Within transition-state theory on rev-vdW-DF2//r2SCAN+rVV10, MoO2Cl2 adsorbed on a full inhibitor layer of butanethiol (bound by BuSH → C4H9S* + ½ H2; 6.1 per nm²), less one molecule per cell, on clean (110) surface of tungsten (1.48 nm² cell) (remark: not checked against measurements; it binds more strongly between the inhibitors; the adsorbed precursor is ionized, so this holds only at about one per cell; the reference layer relaxed to a lower form; with estimated vibrations) is found to have an Ea(molecular desorption, 400 °C) in the Arrhenius rate law of 0.69 eV, a log10 of the molecular desorption rate constant in s⁻¹ at 250 °C of 9.7, a log10 of the molecular desorption rate constant in s⁻¹ at 400 °C of 11.2 and a log10 of the molecular desorption rate constant in s⁻¹ at 550 °C of 12.2.